Simulation summary

Na3Np2TcN6 (C2/m) / DFT (r2SCAN) / largest on-site spin moment (sphere-integrated): 1.62 μB
Na2Sc3Cl8 (Cm) / DFT (r2SCAN) / mean Bader basin volume V<sub>Bader</sub> of Na: 9.9 Å^3 / mean Bader basin volume V<sub>Bader</sub> of Sc: 12.0 Å^3 / mean Bader basin volume V<sub>Bader</sub> of Cl: 31.5 Å^3
Cs<sub>2</sub>AcScTe<sub>4</sub> (P2/m, #10) / r2SCAN+rVV10 / volume: 40.7 Å^3/atom
NiAuF<sub>6</sub> (R-3, #148) / r2SCAN+U / absolute local spin moment on Ni including SOC: 1.66 μB / absolute local spin moment on Au including SOC: 0.37 μB / total spin magnetic moment with spin-orbit coupling: 1.02 μB per formula unit
Mn<sub>3</sub>Cr<sub>2</sub>Sn(PO<sub>4</sub>)<sub>6</sub> (P1, #1) / r2SCAN+U / valence-band hole effective mass at an angle of 10° to a: 14 m0 / effective hole mass 10° away from the [01−1] direction: 18 m0
C<sub>3</sub>H<sub>9</sub>ClOPdS (P2<sub>1</sub>/c, #14) / r2SCAN+rVV10 / per-atom electron population of the occupied Pd(4d) states: 9.0 / occupied Pd 4d band centre relative to the VBM: -1.60 eV / per-atom electron population of the occupied H(1s) states: 0.7 / occupied H 1s band centre relative to the VBM: -5.84 eV / per-atom electron population of the occupied C(2p) states: 3.4 / occupied C 2p band centre relative to the VBM: -4.74 eV
Ta2WMn (Fm-3m) / DFT (r2SCAN) / absorptive part of the interband relative permittivity at 0.5 eV: 50 / absorptive part of the interband relative permittivity at 0.75 eV: 39 / absorptive part of the interband relative permittivity at 1 eV: 34 / absorptive part of the interband relative permittivity at 1.25 eV: 29 / absorptive part of the interband relative permittivity at 1.5 eV: 27 / absorptive part of the interband relative permittivity at 2 eV: 23
C<sub>18</sub>H<sub>17</sub>IO<sub>3</sub> (P2<sub>1</sub>, #4) / r2SCAN+rVV10 / m<sub>e</sub>*: 16.00 m0
SrCaCuGeSi<sub>2</sub> (Fmmm, #69) / DFT (r2SCAN) / per-atom electron population of the occupied Cu(3d) states: 9.8 / centroid of the occupied Cu 3d PDOS (E<sub>F</sub> = 0): -3.45 eV / per-atom electron population of the occupied Ge(4s) states: 1.5 / centroid of the occupied Ge 4s PDOS (E<sub>F</sub> = 0): -8.94 eV / per-atom electron population of the occupied Ge(4p) states: 3.5 / centroid of the occupied Ge 4p PDOS (E<sub>F</sub> = 0): -2.83 eV
SmAsSe (P4/nmm, #129) / DFT (r2SCAN) / EFG V<sub>zz</sub> (As): -35.3 ×10²¹ V/m² / quadrupole asymmetry parameter for arsenic: 0.00 / magnitude of e²qQ/h at the As site: 266 MHz / max. NQR freq. (As): 133 MHz / EFG V<sub>zz</sub> (Se): -3.90 ×10²¹ V/m² / quadrupole asymmetry parameter for selenium: 0.00
Sc2O2S (P63/mmc) / DFT (r2SCAN) / C<sub>11</sub>: 241 GPa / C<sub>12</sub>: 114 GPa / C<sub>13</sub>: 96.2 GPa / C<sub>33</sub>: 260 GPa / C<sub>44</sub>: 85.0 GPa
Hf<sub>3</sub>Cu<sub>4</sub>Ga<sub>4</sub> (Immm, #71) / DFT (r2SCAN) / optical absorption per unit volume of a small spherical particle in water between 400 and 700 nm: 15 μm²/μm³ / optical absorption per unit volume of a small spherical particle in water between 700 and 1350 nm: 5.3 μm²/μm³
In<sub>4</sub>AlS<sub>6</sub> (Cc, #9) / r2SCAN+rVV10 / shortest Al–S distance: 2.24 angstrom / shortest In–S distance: 2.43 angstrom
MgVSi<sub>2</sub>O<sub>6</sub> (C2/c, #15) / r2SCAN+U / C<sub>44</sub>: 73.2 GPa / C<sub>55</sub>: 76.8 GPa / C<sub>66</sub>: 97.1 GPa / C<sub>15</sub>: 25.0 GPa / C<sub>25</sub>: -4.9 GPa / C<sub>35</sub>: 4.5 GPa
ordered CaPd<sub>2</sub>Sb<sub>0.5</sub>As<sub>1.5</sub> (P-4m2, #115) / DFT (r2SCAN) / absorptive part of the interband relative permittivity at 0.5 eV: 82 / absorptive part of the interband relative permittivity at 0.75 eV: 45 / absorptive part of the interband relative permittivity at 1 eV: 33 / absorptive part of the interband relative permittivity at 1.25 eV: 28 / absorptive part of the interband relative permittivity at 1.5 eV: 16 / absorptive part of the interband relative permittivity at 2 eV: 7.9
C<sub>10</sub>H<sub>8</sub>Cl<sub>2</sub>N<sub>2</sub>S<sub>2</sub>Sn (C2/c, #15) / r2SCAN+rVV10 / computed min. direct gap: 2.78 eV / computed energy gap including spin-orbit interaction: 2.76 eV